Formula & Space group & System & Method & Remark & Result \\
\hline
reaction Mo((CH3)3CN)2(N(CH3)2)2(NH3)* → Mo((CH3)3CN)2(N(CH3)2)2(NH2)* + H* on Mo/N-terminated β-Mo2N(001) & - & - & rev-vdW-DF2 & a much lower path may exist & transition-state N–H bond length for the bond being broken 1.33 angstrom; absolute value of the transition-state imaginary frequency, frozen slab 1201 cm^-1; net QTAIM charge on the adsorbate in the transition state -0.90 e; ΔZPE‡ (forward) -0.19 eV \\
rhombohedral lanthanum aluminate & R$\bar{3}$c, no. 167 & pair made of O-site N and Al-site Si, charge +4, C1 symmetry, atom: the defect's N, with 2 O, 1 Si and 3 La as neighbours & r²SCAN & - & highest single-atom vibrational wavenumber with all other atoms frozen 850 cm^-1; Einstein-oscillator wavenumber ν̃_E for one atom vibrating along its second-stiffest axis in an otherwise rigid lattice 666 cm^-1; Einstein-oscillator wavenumber ν̃_E for one atom vibrating along its axis of smallest force constant in an otherwise rigid lattice 549 cm^-1 \\
rhombohedral barium titanate & - & Ti-site Ta & r²SCAN & - & Bader charge of the Ta atom in charge state +1 2.97 e \\
amorphous InGaZnO$_{4}$ generated with a cooling rate of 3 K/ps & - & O atom (bonded to 1 In, 1 Ga and 1 Zn; 2.57 Å from the defect) at an O vacancy (charge 0; the missing O was bonded to 1 In, 1 Ga and 1 Zn; nearest metals Zn at 1.5 Å, In at 1.6 Å, Ga at 2.6 Å, Ga at 3.3 Å and In at 3.7 Å) & HSE06 on r2SCAN geometries & such values missed their lab check; a learned potential made the glass & ¹⁷O NMR quadrupolar coupling parameter C_Q 3.45 MHz \\
ordered Ga$_{0.25}$Al$_{0.75}$P & P$\bar{4}$3m, no. 215 & Ga-site Be, alloy with an ordered atomic arrangement & HSE06 & not checked against measurements & highest stable charge state 0.00 e; minimum stable charge state -1 e \\
VSi2 & P6222 & interstitial C, under 1 bar each of CH4 and H2, if no compound forms & r2SCAN+rVV10 on rescaled r2SCAN geometries & not checked against measurements & log₁₀ c$_{eq}$ (dissolved C atoms per host atom, T = 100 °C) -43.3; log₁₀ c$_{eq}$ (dissolved C atoms per host atom, T = 400 °C) -21.9; log₁₀ c$_{eq}$ (dissolved C atoms per host atom, T = 800 °C) -11.7 \\
PF$_{3}$-precovered (3.7 nm⁻²), Si-terminated Mo$_{3}$Si(110) with adsorbed Si$_{3}$H$_{8}$ & - & cell cross-section 1.35 nm^2 & rev-vdW-DF2 & the layer rearranges into a higher form than its reference, and a lower one may exist & d$_{min}$(Si–Mo), adsorbate Si to surface Mo 2.63 angstrom; d$_{min}$(H–Mo), adsorbate H to surface Mo 1.81 angstrom; shortest Si_ads–Si_surf distance 2.73 angstrom; longest Si-H bond length in the adsorbate 1.73 angstrom; longest intra-adsorbate Si-Si bond length 2.38 angstrom \\
amorphous oxide with a metal composition of In:Ga:Zn = 1:2:1 & - & O atom (bonded to 1 In and 2 Ga; 3.58 Å from the defect) at an O vacancy holding one H (charge +1; as H on metal; the missing O was bonded to 1 In, 1 Ga and 1 Zn; nearest metals Zn at 2.0 Å, Ga at 2.0 Å, In at 2.9 Å, Ga at 3.1 Å and Ga at 3.2 Å) & r²SCAN & such values missed their lab check; a learned potential made the glass; the sign means little, as η is near 1 & ¹⁷O NMR quadrupolar coupling parameter C_Q -3.77 MHz; η$_{Q}$ 0.93 \\
the reaction MoF6* + SiCl3* → MoF5* + SiCl3F* on Si-terminated Mo5Si3(110) & - & - & RPBE//rev-vdW-DF2 & further bonds break past the saddle & E$_{a}$ relative to separately adsorbed reactants 1.29 eV \\
diniobium nitride (Nb$_{2}$N) & P$\bar{3}$1m, no. 162 & Zn$_{\mathrm{i}}$ migration & optB86b-vdW on r2SCAN geometries & not checked against measurements & activation energy for migration within the (001) plane 1.32 eV; migration energy for three-dimensional diffusion 2.95 eV; formation energy of the highest transition state for Zn migration, referenced to bulk Zn 5.89 eV; energy cost of the true interstitial over the most stable form, where it replaces a host atom on its site 0.17 eV; interstitial migration energy E$_{m}$ along a path that never takes a substitutional site 1.15 eV \\
amorphous In-Zn oxide (In:Zn = 5:1) & - & O atom (bonded to 3 In and 1 Zn; 3.87 Å from the defect) at an O vacancy (charge +2; the missing O was bonded to 4 In; nearest metals In at 1.8 Å, In at 2.4 Å, In at 2.9 Å, In at 3.0 Å and Zn at 3.2 Å) & LAK on r2SCAN geometries & such values missed their lab check; a learned potential made the glass & ¹⁷O NMR quadrupolar coupling parameter C_Q 1.92 MHz \\
monolayer MoS2, with one top S in 16 missing & - & etch step PF3(g) → F (on 2 Mo) + PF2 (near the surface, with no covalent bond to it) (PF3 breaking its P-F bond), 1.40 nm² cell & r2SCAN+rVV10 & not checked against measurements & pre-reaction adsorption energy (negative = favorable) -0.25 eV; reaction energy from separated reactants to product 0.91 eV \\
the aqueous cleavage of the Si-N bond of Si(CH3)(NH2)2-NHSiH3 (a cluster model of SiCN) by OH⁻ with N(CH3)4⁺ & - & 3 further explicit waters, etchant at 1 mol/L, its parts already together, an alternative to the lowest path found, associative path & PBE0-D3(BJ)/SMD//B3LYP-D4 & this method missed its lab check; ωB97M-V's Si-N barriers are far below those from measured etch rates & maximum Gibbs energy rise from the reactants or any minimum to a later transition state at 25 °C 84.9 kJ/mol \\
the reaction RuCp(CO)2* → Ru(CO)2* + (Cp)* on Ru(0001) & - & - & harmonic transition-state theory on r2SCAN+rVV10//rev-vdW-DF2 & the same calculation in rev-vdW-DF2 missed its lab check on barriers; a ligand is bound by another atom than usual; a much lower path may exist; DFT didn't follow the whole path & log10 of the backward rate constant in site⁻¹ s⁻¹ at 300 °C and unit coverages 0.4 \\
V_O–H complex near the o-Hf$_{0.5}$Zr$_{0.5}$O$_{2}$(100)/a-Al$_{2}$O$_{3}$ interface & - & z = 0.0 Å into amorphous Al$_{2}$O$_{3}$, with z = 0 at interface 1 & r²SCAN & one site in one model; not checked against measurements & energy required to remove the H atom to a free neutral atom at fixed defect charge +1 3.58 eV; energy required to remove the H atom to a free neutral atom at fixed defect charge 0 3.00 eV; energy required to remove the H atom to a free neutral atom at fixed defect charge -1 3.22 eV; binding energy (positive if bound) relative to a free H atom (Fermi level at the CBM of orthorhombic Hf0.5Zr0.5O2) 3.18 eV \\
HCO on Rh(211) in the presence of preadsorbed EtCp (1.7 ligands/nm²) & - & cell cross-section 1.78 nm^2 & rev-vdW-DF2 & this method missed its lab check on clean surfaces; the clean surface's cell may differ in width & change in adsorbate binding energy from the clean surface (positive = weakened, negative = strengthened) -0.02 eV \\
hydroxylated monoclinic ZrO$_{2}$($\bar{1}$11) surface (4.5 bridging OH/nm²) & - & surface Zr atom (bonded to 6 O, and to Cl of the adsorbate; 1.5 Å below the adsorbate-free surface's top heavy atom) beside reacted SOCl2 (split into OS (on O and Zr), HCl (with H from the slab, on Zr) and Cl (on Zr)), adsorption density 0.75 nm⁻² & PBEsol ΔSCF on r2SCAN+rVV10 geometries & its lab check passed, but had no case like this; its calibration, in a metal, may not carry over; other products may be lower; less sure for a transition metal in a compound & Zr 3d5/2 binding energy (referenced to the vacuum level of the adsorbate-free surface, calibrated to one measured line) 185.93 eV \\
amorphous In-Zn oxide (In:Zn = 1:1) & - & O atom (of a hydroxyl; neighbours Zn at 2.05 Å (which has 5 O), Zn at 2.05 Å (4 O); H at 0.974 Å; 0.97 Å from the defect) at interstitial H (charge -1; as a hydroxyl; nearest metals Zn at 2.5 Å, Zn at 2.7 Å, In at 2.8 Å, In at 2.8 Å and In at 3.0 Å) & r²SCAN & not checked against measurements; a learned potential made the glass; it may ionize in a larger cell; metals trap two of the electrons, and in HSE06 such forms are almost never as stable as charge +1; without the cell's charged background, about 0.2 eV higher per unit of positive charge; with the core hole its sign may differ & initial-state contribution to the O 1s binding energy shift from the average over O atoms in the defect-free film -0.39 eV; initial-state O 1s core-level shift (CLS) from the same atom's binding energy in the pristine structure -0.85 eV \\
wurtzite GaN & P63mc & In on Ga's site next to interstitial N, net spin 2 μB at charge +1 and 1 μB at charge 0, in a metastable form at charge 0 & DD-r2SCAN & the pair isn't bound at some charges; such values missed their lab check & Franck–Condon shift d$_{FC}$ in charge state +1, from the geometry of charge state 0 1.17 eV; Huang-Rhys parameter for charge state +1, from the relaxed geometry of charge state 0 37; effective phonon energy ħΩ in charge state +1, along the +1/0 configuration coordinate 29 meV; Franck–Condon shift d$_{FC}$ in charge state 0, from the geometry of charge state +1 0.89 eV; Huang-Rhys parameter for charge state 0, from the relaxed geometry of charge state +1 22; effective phonon energy ħΩ in charge state 0, along the +1/0 configuration coordinate 37 meV \\
bare RuAl(110) surface & - & ordered monolayer of the amine C4H11N (R-NH2 → RNH2*, R = butyl), 3.19 molecules per square nanometre, with 2 in the computational cell & rev-vdW-DF2 & this kind of calculation missed its lab check; r2SCAN+rVV10's magnetism here may be an artefact & monolayer thickness (top atom of the uncoated surface to top atom of the molecules, excluding H) 5.1 angstrom \\
ordered Hf$_{0.5}$Zr$_{0.5}$O$_{2}$ & Pc, no. 7 & pair made of Hf-site Mg and an O vacancy defect, polar orthorhombic phase, Hf and Zr in alternate (001) planes, charge +1, spin 1/2, on the O site with 2 Hf and 1 Zr at a mean 2.11 Å, about C1 symmetry, nucleus: Zr with 7 O at 2.10 to 2.22 Å, 2.15 Å from the atom with the most spin & PBEsol on HSE06 geometries & this charge is never the stable one; the isotropic part lacks core polarization & ⁹¹Zr anisotropic hyperfine coupling constant b (A∥ = a + 2b) 0.41 MHz \\
In-Ga-O in the amorphous phase (In:Ga at. ratio 1:5) & - & O atom (neighbours Ga at 1.88 Å (which has 4 O), Ga at 1.91 Å (5 O), Ga at 2.07 Å (5 O)), melt-quench model no. 3, without defects, 1 eV smearing, energy calibration from the experimental ZnO peak position & r2SCAN with a full core hole & such values missed their lab check; a learned potential made the glass & oxygen K-edge XAS onset (0.25 Mb cross-section threshold) 532.40 eV; O K-edge XAS intensity-weighted average energy (IWAE, 528–548 eV) 538.54 eV; location of the 1st of 3 maxima in the O K-edge absorption cross-section 534.4 eV; absorption peak position E$_{peak}$ at the O K edge (peak 2 of 3) 540.1 eV; photon energy at the 3rd of 3 O K-edge absorption maxima 545.1 eV \\
rutile GeO$_{2}$ (P42/mnm) doped with Mo on 4.17% of the Ge sites (1.5×10²¹ cm⁻³) & - & without spin-orbit coupling, periodic arrangement of neutral dopant atoms, undoped bulk r2SCAN cell dimensions & LAK on r2SCAN geometries & not checked against measurements; other states lie between the host-like edges & calculated doping-induced band gap change between the host-like band edges 0.216 eV \\
h-boron nitride & - & pair made of B-site Mg and N-site O, at the measured lattice, charge -1, spin 1/2, about Cs symmetry, nucleus: N with 3 B at 1.45 to 1.50 Å, 4.05 Å from the atom with the most spin, mean of 2 alike & PBEsol on HSE06 geometries & - & isotropic part of the nitrogen-14 hyperfine tensor 1.44 MHz; ¹⁴N dipolar HFCC A$_{dip}$ (A∥ = A$_{iso}$ + 2A_dip) 0.17 MHz; ¹⁴N nuclear quadrupole coupling constant 0.37 MHz; net unpaired spin inside the atomic Voronoi polyhedron 0.003 electrons \\